Computed values

monoclinic ZrO2 in P2_1/c, Pt at the Zr position (Pt_Zr), charge +2, spin 1, about C1 symmetry, nucleus: Zr with 7 O at 2.06 to 2.26 Å, 4.33 Å from the atom with the most spin
functional: r²SCAN on HSE06 geometries
remark: not checked against measurements; a lower, rearranged state exists
quadrupolar coupling constant of ⁹¹Zr: -27.9 MHz

ZrHfO4 in Pc, Ga–Ti complex (Ga_Hf–Ti_Hf), polar orthorhombic phase, Hf and Zr in alternate (001) planes, charge 0, spin 1/2, about C1 symmetry, nucleus: Zr with 7 O at 2.03 to 2.25 Å, 2.18 Å from the atom with the most spin
functional: DD-PBE0 on HSE06 geometries
remark: not checked against measurements; a lower, rearranged state exists
quadrupolar coupling constant of ⁹¹Zr: -24.5 MHz

monoclinic HfO2 in P2_1/c, Zr–N complex (Zr_Hf–N_i), charge 0, spin 1/2, about C1 symmetry, nucleus: Zr with 7 O at 2.05 to 2.32 Å and 1 N at 2.73 Å, part of the defect, 2.73 Å from the atom with the most spin
functional: r²SCAN on HSE06 geometries
remark: this charge is never the stable one
quadrupolar coupling constant of ⁹¹Zr: -40.3 MHz
Voronoi atomic spin population ρ: 0.005 electrons